Simulation summary

- CCHCHC(C)C adsorbed on Ru(0001): rev-vdW-DF2 d(C_ads–Ru_surf), shortest 1.97 angstrom, longest carbon-carbon bond length in the adsorbate 1.51 angstrom, maximum C-H bond length within the adsorbate 1.10 angstrom